HSE06 run on Ga3Al2As4Sb (010) [Cm], 6.1 Å film finished: theoretical smallest direct gap = 1.163 eV
HSE06@PBE run on cubic Mg2Ge (111), 3.7 Å film finished: ionization energy = 3.8 eV
SevenNet-l3i5 (machine-learned potential) run on ZrTi2Fe3 [P4/mmm] finished: bulk modulus = 163 GPa
MACE-MPA-0 (machine-learned potential) run on NiRu7Si12 [C222] finished: volume = 14 Å³/atom
PBEsol run on Mn3Co [Fm-3m] (remark: doubtful) finished: elastic Debye temperature = 511.0 K
r2SCAN+rVV10+SOC run on Hf2Ti2SnS10 [C2/m], sheet, 1 layer finished: theoretical band gap = 0.9 eV
HSE06 run on HfIrRhSn [I-4m2], neutral Sn vacancy, 32-atom cell, from the pure elements (remark: doubtful: it includes the strain energy of another functional's geometry) finished: defect formation energy = 2.2 eV
SOGGA run on Ni7Cu2 [P-62m], neutral Ni vacancy (13-fold site), 27-atom cell, Cu-rich (remark: doubtful: it includes the strain energy of another functional's geometry) finished: defect formation energy = 1.9 eV
MACE-MPA-0 (machine-learned potential) run on Pd6SiSb2 (10-10) [P-62m], 18.1 Å film finished: surface energy = 0.8 J/m2
rigid-ion Morse (force field) run on NiSiO3 [C2/c] finished: lowest optical phonon at the zone centre (negative if imaginary) = 102.0 cm⁻¹
r2SCAN run on Sc4Rh3Cu (110) [P4/mmm], 4.5 Å film finished: work function = 3.6 eV
PET-OMat-S (machine-learned potential) run on Pt3Sn4 [C2/m] finished: shear modulus (Hill average) = 29.04 GPa, Young's modulus (Hill average) = 79.09 GPa, Poisson's ratio (Hill average) = 0.362, longitudinal speed of sound in a polycrystal = 3.384 km/s, transverse speed of sound in a polycrystal = 1.575 km/s, elastic Debye temperature = 190.0 K
r2SCAN run on Pd2AgGa [P4/mmm] finished: volume = 15 Å³/atom
PET-OMat-S (machine-learned potential) run on TaNbVW [F-43m], (110) surface, 9.0 Å film finished: surface energy = 2.4 J/m2
MS-B86bl run on SrPtSb (11-20) [P-6m2], 6.8 Å film (remark: doubtful: it includes the strain energy of another functional's geometry) finished: surface energy = 0.9 J/m2
r2SCAN run on SrCaAuSi3 [Fmmm], As replacing Si (site 1 of 2), 1 in 12 finished: lattice constant a = 8.315 Å, lattice constant b = 9.076 Å, lattice constant c = 14.34 Å, mean distance from the doped site to its 3 nearest neighbours = 2.466 Å, change in volume per atom = 0.409 %